## monolayer of MoS2, then modified (S replaced by 2 O: 8.6 per nm²), recoil ejection of MoO from the surface, kick along the outward normal to the group MoO as a whole with ligands that it shared with its neighbours, which has 3 Mo-S, 3 Mo-O and 1 O-Mo bonds to the surface and whose Mo lies 3.35 Å below the highest atom, 1.40 nm² cell at 0 K
r²SCAN results
mean Mo–S anchoring bond length, pre-kick: 2.51 angstrom
mean Mo–O anchoring bond length, pre-kick: 2.02 angstrom
bond length d_O–Mo to the substrate before the impulse: 1.99 angstrom
length of the group's internal Mo-O bond before the kick: 1.89 angstrom
summed Bader atomic charges of the moiety before the momentum kick: 1.11 e
pre-recoil Bader charge QB of the Mo that receives the kick: 1.89 e